transition state 1 in the aqueous-phase Cd–Se scission of the CdSe model cluster Cd(OH)(H2O)2-SeH by HCl, 3 further explicit waters, etchant at 1 mol/L, its parts already together, a path on which the metal first binds the new group; at this point: Cd-Cl forms and Cd-O breaks by ωB97M-V/SMD//B3LYP-D4 => Cd-Se Wiberg bond order (bond to the leaving group) 0.41, intrinsic atomic orbital charge on the central Cd 1.45 e, intrinsic atomic orbital charge on the leaving Se -0.74 e, Cd-Cl Wiberg bond order (forming bond) 0.08